First-principles data

- BaPt4In6 (#187), Pb-on-In substitution (PbIn) (12-fold site), 1 in 18: HSE06 substitution energy 0.6 eV
- PdNi3GeSi3 (R3), Zn substituting for Pd, 1 in 4: r2SCAN substitution energy 2.1 eV
- Pt5Cu2Ga (Pbam), Pd substituting for Cu, 1 in 8: PBEsol substitution energy 0.2 eV
- GaB2P3 (#8), S-on-P substitution (SP) (site 2 of 6), 1 in 12: PBEsol substitution energy 1.1 eV
- Pb4CdSe2Te3 (#8), S-on-Se substitution (SSe) (next to 3 Cd and 3 Pb), 1 in 6: LDA (remark: doubtful: it includes the strain energy of another functional's geometry) substitution energy -0.1 eV
- wurtzite indium arsenide (#186), Ag-on-In substitution (AgIn), 1 in 18: SCAN+rVV10 (remark: doubtful: it includes the strain energy of another functional's geometry) substitution energy 2.0 eV
- AgIn5Te8 (#111), As-on-Te substitution (AsTe) (next to 3 In), 1 in 16: r2SCAN substitution energy 0.8 eV
- spinel nickel germanate, In-on-Ni substitution (InNi), 1 in 8: HSE06 (remark: doubtful: it includes the strain energy of another functional's geometry) substitution energy 2.6 eV
- Sr4N2BrI (R-3m), C substituting for N, 1 in 8: PBEsol substitution energy 3.9 eV
- Cu2ZnO4 (#160), Au-on-Zn substitution (AuZn) (6-fold site), 1 in 4: HSE06 (remark: doubtful: this method may have relaxed the cell to another structure than the given one) substitution energy 4.0 eV
- MgCd4Zn3S8 (#6), Hg-on-Cd substitution (HgCd) (site 3 of 4), 1 in 8: PET-MAD-S 1.6+D3(BJ) (machine-learned potential) substitution energy 1.2 eV
- FeB4O7 (Cmcm), Mn substituting for Fe, 1 in 4: r2SCAN substitution energy -1.7 eV